## atomic S on the Si-terminated tetragonal WSi2(112) surface, 1.2 S atoms/nm², most stable site
rev-vdW-DF2 results
S vib. freq. (fixed host, min. of 3 modes): 205 cm-1
vibrational wavenumber of S in the frozen host (intermediate mode of three): 271 cm-1
vibrational wavenumber of S in the frozen host (highest of its three modes): 322 cm-1